We ran HSE06 on the (01-12) surface of Ba4HfO6 (R-3c) (ending in half a plane of Ba over O, from the bulk band edges) and found that its ionization potential (IP) is 2.6 eV.
When the (001) facet of tetragonal DyCoIn5 (P4/mmm, no. 123) (outermost layer 2 In, subsurface Co) is calculated with r2SCAN, the E_vac − EF is 4.0 eV.
We ran r2SCAN+rVV10 with HSE06 band edges on the Tl vacancy in orthorhombic TlLaGeSe4 (Pbca, no. 61) (remark: further charges may be stable) and found that its (0/-1) defect level above the top of the valence band is 0.10 eV and its (0/-1) defect level below the bottom of the conduction band is 1.89 eV.
We ran r2SCAN+U on the (010) facet of monoclinic Na2MnGeO4 (Pc, no. 7) (outermost layer NaMnO, subsurface O, O and Ge) and found that its site-projected magnetic moment of the outermost Mn atoms is 3.89 μB.